Computed values

Crystal  Space group  Case  Functional  Remark  Isotropic ¹⁷O HFCC [MHz]  ¹⁷O anisotropic HFCC A_aniso (A∥ = A_iso + 2A_aniso) [MHz]
Si2N2O  Cmc21  C on N's site next to a vacancy of N, charge +3, spin 1/2, about C1 symmetry, nucleus: O with 2 Si at 1.62 to 1.63 Å, 2.79 Å from the atom with the most spin  r²SCAN on HSE06 geometries  in a test radical the isotropic part was over 25% off the all-electron value  -6.36  -4.96